DFT results

c-indium oxide, Zr-Zn pair (Zr_In–Zn_In), charge +1, spin 1/2, on the In site with 6 O at a mean 2.19 Å and the In site with 6 O at a mean 2.19 Å, about C1 symmetry, nucleus: In with 6 O at 2.14 to 2.27 Å, 2.27 Å from the atom with the most spin; HSE06 (remark: the isotropic part lacks core polarization); principal ¹¹⁵In hyperfine value (smallest in size): -53.3 MHz; principal ¹¹⁵In hyperfine value (middle in size): -55.2 MHz; principal ¹¹⁵In hyperfine value (largest in size): -59.8 MHz
excess carbon atom in a-Ta50N32O18, in a single cell, highest saddle point of the easiest unbounded migration path, Ta neighbours at 2.02, 2.03, 2.16, 2.20 Å, ZPE-uncorrected; r2SCAN (remark: not checked against measurements; a cell of the glass isn't fully settled; the settled glass's own saddles weren't calculated, which makes the barrier unsure; for H in metallic glasses such barriers are mostly above the measured ones; a learned potential made the glass); activation energy of permeation (per atom, from diamond): 1.92 eV
β-Si3N4 (0001) facet functionalized with OH at 6.0/nm² and NH at 6.0/nm², C atom (bonded to 2 H, C and Al; C-C 1.53 Å, C-Al 2.00 Å) of intact adsorbed AlEt3, coverage = 0.67/nm2; r²SCAN+rVV10 (remark: the surface is metastable, as it has a lower form); bond length C-H: 1.10 Å; height above the adsorbate-free surface's top heavy atom: 2.2 Å
clean (111) surface of Cu2O, surface Cu atom (bonded to 2 H and O, and to C of the adsorbate; 0.6 Å below the adsorbate-free surface's top heavy atom) beside reacted ZnEt2 (split into C2H5Zn (on Cu and O) and C2H5O (with O from the slab, with no bond to the surface)), coverage = 0.81/nm2; r²SCAN ΔSCF on r²SCAN+rVV10 geometries (remark: its lab check passed, but had no case like this; another termination may be more stable; the surface is metastable, as it has a lower form; includes a rearrangement of the slab; its calibration, in a metal, may not carry over; other products may be lower; less sure for a transition metal in a compound); core-level Cu 2p3/2 binding energy (from the vacuum level of the adsorbate-free surface, calibrated to one measured line): 937.95 eV